- amorphous InZnO_x (In/Zn = 5/1), In atom (bonded to 4 O at 2.03 to 2.16 Å), undefected host, quenched structure no. 4: r²SCAN (remark: such values missed their lab check, which had only other elements; a learned potential made the glass) ¹¹⁵In quadrupolar coupling constant C_Q 265 MHz, quadrupolar asymmetry parameter η_Q 0.39